Within PBEsol, Ge_Bi in Ba3BiO (Pm-3m) (sublattice concentration 1/8) (remark: doubtful) is found to have a mean density of states in a window of roughly ±0.4 eV centred on E_F of 0.565 states/eV per atom.
Ba2Sr7 (P-3m1) was studied in HSE06, where its computed energy band gap equals 0.00 eV.
The (100) surface of BaNi2SnSb (P4/nmm) (6.8 Å film) was studied in PBEsol, where its surface energy σ equals 0.89 J m⁻².
Ca4CoNi3O4 (Fmmm) was studied in PBEsol, where its density equals 4.511 g/cm3, its ⟨d_NN⟩ equals 1.996 Å, its unit-cell edge length a equals 7.083 Å, its lattice constant b equals 7.221 Å, its length of lattice vector c equals 13.22 Å and its mean nearest-neighbour (NN) distance of nickel for a coordination number of 2 equals 1.795 Å.